DFT results

RPBE//rev-vdW-DF2 run on CH3N(CH3)CH2CHNCH3 adsorbate on the Ni/Si-terminated NiSi(111) facet (remark: the same calculation in rev-vdW-DF2 missed its lab check on binding energies) finished: Gibbs adsorption energy within the harmonic approximation at 200 °C and 10 Pa = 0.60 eV, Gibbs adsorption energy within the harmonic approximation at 300 °C and 10 Pa = 0.92 eV, Gibbs adsorption energy within the harmonic approximation at 400 °C and 10 Pa = 1.25 eV
r²SCAN ΔSCF on r²SCAN+rVV10 geometries run on Si0.5Ge0.5(100)-2×1 with 1 ML of Cl (one on every dimer atom), surface Ge atom (bonded to Cl, 2 Si and Ge; 2.1 Å below the surface's top heavy atom; one of 2 alike) (remark: one random arrangement of the alloy; a 3p hole stands in for the 3d one) finished: EB(Ge 3d5/2) (E_vac = 0, calibrated to one experimental line) = 35.53 eV, ΔEB(Ge 3d5/2) relative to the substrate line = 0.54 eV, Ge 3d5/2 BE shift from the substrate line (initial-state part only) = 0.34 eV, Ge 3d5/2 XPS shift due to final-state effects, measured from the substrate's own peak = 0.20 eV
HSE06-D3//r²SCAN+rVV10 run on TiCl4 on clean amorphous Al2O3, coverage 0.90 per nm², reacted: split into TiCl3 (on Al and O) and Cl (on Al), 1 Ti-Cl bond opened (remark: not checked against measurements; one small patch, and a learned potential made the glass; other products may be lower) finished: reactive adsorption energy E_ads vs. gas-phase adsorbate (more negative = stronger binding) = -3.29 eV
B2GP-PLYP-D3(BJ)//ωB97X-D3(BJ) run on the gas-phase ion-pair formation e⁻ + GaOCl → GaO⁺ + Cl⁻ + e⁻ (remark: not checked against measurements) finished: thermochemical threshold Eth(0 K) = 10.22 eV
r²SCAN-D4//PBE0-D3(BJ) run on gas-phase reaction SiF3(OSiH3) → SiF2(OSiH3) + F finished: bond-breaking enthalpy at 298 K = 666.8 kJ/mol
CCSD(T)//ωB97X-D3(BJ) run on gas-phase reaction e + InH2F → InH2 + F⁺ + 2e (remark: not checked against measurements) finished: thermochemical threshold Eth(0 K) = 22.45 eV
r²SCAN+rVV10//rev-vdW-DF2 run on dissociation of MoO2(NH)Cl* into MoO2Cl* and NH* on Mo/N-terminated β-Mo2N(001) (remark: this method puts whole depositions too far uphill; the program warned about an electronic state) finished: ΔEr (each adsorbed species calculated separately) = 0.25 eV
HSE06 ΔSCF on r²SCAN+rVV10 geometries run on gaseous tin tetraiodide (SnI4), Sn atom (bonded to 4 I), isolated molecule finished: core-level Sn 3d5/2 binding-energy shift (relative to Sn bonded to 4 C in gaseous SnMe4) = 2.65 eV
HISS run on diamond cubic Si (Fd-3m), Re on Si's site, net spin 2 μB at charge +1 and 1 μB at charge 0 (remark: this method missed its lab check) finished: transition level ε(+/0) measured from the VBM = 0.24 eV, transition level ε(+/0) measured down from the CBM = 1.18 eV; vs experiment: Si (Fd-3m): defect level below the conduction band 0.35 eV (single crystal, for Re, donor, DLTS)
RPBE//rev-vdW-DF2 run on the reaction CH2C(C)CH* → CH2CC* + CH* on Ru(0001) precovered with 3.9 O per nm², 1.02 nm² cell finished: forward barrier Ea,fwd, referenced to the adsorbed reactant = 0.67 eV, activation energy of the reverse reaction from the separately adsorbed products = 0.91 eV, transition-state destabilization relative to the clean surface, both energies referenced to the gas (positive = less stable) = 0.79 eV
PBEsol run on single-layer GeSe with the SnS-type structure, at +2% biaxial strain, in a form with the polar displacement turned along the zigzag axis, on the polar form's lattice (remark: not checked against measurements) finished: E_tot w.r.t. the polar form = 36.97 meV per 4-atom cell
r2SCAN run on amorphous InGaZnO_x (In/Ga/Zn molar ratio 10/1/1), O atom (bonded to 3 In; 1.69 Å from the defect) at interstitial H (charge -1; as a hydroxyl; nearest metals In at 2.6 Å, In at 2.6 Å, In at 2.6 Å, In at 2.7 Å and In at 3.4 Å) (remark: such values missed their lab check; a learned potential made the glass; it may ionize in a larger cell; metals trap two of the electrons, and in HSE06 such forms are almost never as stable as charge +1; the sign means little, as η is near 1) finished: oxygen-17 quadrupolar coupling C_Q = 4.08 MHz, EFG tensor asymmetry = 0.94
r²SCAN+rVV10 run on single silver atom on free-standing graphene with a C monovacancy under a 4% biaxial tensile strain (remark: this method missed its lab check) finished: Eb at the lowest-energy site, relative to the free atom (positive = bound) = 2.74 eV, transition-state energy relative to the isolated atom, for passage through the sheet = -1.09 eV, energy at the most stable site relative to bulk Ag = 0.42 eV, relative energy of the pass-through transition state (zero: Ag atom in its bulk) = 2.08 eV, energy of the lowest-energy site referenced to the adatom on the pristine sheet = -2.44 eV, energy relative to an adatom on the pristine sheet at the transition state for passing through = -0.78 eV
HISS run on N occupying the oxygen site in a-InGaZnO4, at an O site originally bonded to Zn at 1.97 Å, Ga at 2.01 Å, In at 2.11 Å, In at 2.54 Å, Fermi level at the conduction band minimum, against ½N2 and ½O2 (remark: a learned potential made the glass; not checked against measurements, and a related check on crystals missed; a single hole may be bound too weakly; one site in one model) finished: energy of formation for charge state 0 = 4.88 eV
r²SCAN+rVV10 run on a free-standing (100) film of 10 cation layers cut from α-PbO2-type (Pbcn) TiO2, indexed on a 4.5 × 5.5 × 4.9 Å cell, bare (remark: the same calculation in HSE06 missed its lab check; the k-mesh can miss a band edge) finished: E_vac − E_VBM(bulk) averaged over both surfaces = 8.15 eV
LAK on r²SCAN geometries run on amorphous InGaZnO_x (In/Ga/Zn molar ratio 3/1/1), Ga atom (bonded to 4 O; to 5 O without the defect; 3.88 Å from the defect) at interstitial H (charge +1; as a hydroxyl; nearest metals In at 2.6 Å, Zn at 2.7 Å, In at 2.7 Å, Ga at 2.7 Å and In at 2.8 Å) (remark: such values missed their lab check; a learned potential made the glass) finished: nuclear quadrupole coupling constant C_Q of ⁷¹Ga = 20.1 MHz